crystal	symmetry	system	theory	energy measured from that of the Pm ordering with an unlike-pair fraction of 46% [meV per atom]
ScGaAl2N4	Pm	Pm chemical order, 62% hetero-pairs	SevenNet-l3i5 (machine-learned potential)	-21.97
CdHgZn2Te4	Pmm2	Pm chemical order, 62% hetero-pairs	MACE-MPA-0+D3(BJ) (machine-learned potential)	3.280